Calculated properties

According to DFT (r2SCAN), CuAl2-type iron digermanide has a largest atomic moment of 2.08 μB, a magnetisation of 0.00 T, a size of the spin polarisation at Fermi level of 0.00 % and a lead of parallel spins over the best other order of -69 meV per magnetic atom. When FeGe2 (I4/mcm) is measured, the ordered moment is 1 μB (for Fe, 4.2 K, approximate).